Calculated properties

formula & symmetry & functional & remark & E_f [eV atom⁻¹] & measured \\
\hline
Ti₂SnPtS₈ & P3m1, #156 & rVV10 & - & -0.9 & - \\
TiSnS₃Te & P3m1, #156 & rVV10 & - & -0.8 & - \\
HfNbVN₃ & Cm, #8 & LDA & doubtful: it includes the strain energy of another functional's geometry & -1.5 & - \\
tellurium dioxide & Ima2, #46 & PBEsol & - & -1.0 & TeO2 (P41212): formation enthalpy = -77.75 kcal/mol (298 K) \\
MgHgSn₂As₄ & I-4, #82 & MACE-MPA-0 (machine-learned potential) & - & -0.1 & - \\
Sn₄SSe₂Te & R3m, #160 & PBEsol & - & -0.4 & - \\
Rb2KWS4 & I-42m & r2SCAN & - & -1.1 & - \\
Sc₂NiAl & P4/mmm, #123 & PBEsol & - & -0.5 & - \\
RbAuS & P-6m2 & MACE-MPA-0 (machine-learned potential) & - & -0.6 & - \\
YSc₂AlN₄ & R-3m, #166 & r2SCAN & - & -1.8 & - \\
NbRh₇ & Fm-3m, #225 & OFR2 & - & -0.2 & - \\
Re2GaC & R3m & optPBE-vdW & - & 0.3 & - \\